DFT results

[vdW-DF] ordered Sc0.4In0.4Al0.2N (R3m, #160), at 8 GPa: volume per atom = 11.5 Å³/atom